{"compound": "rhombohedral calcium subnitride", "space_group": "R-3m, no. 166", "method": "DFT (LDA)", "density of states within about 0.2 eV of the Fermi energy [states/eV per atom]": 0.306, "avg. Fermi velocity vF [10⁵ m/s]": 4.545}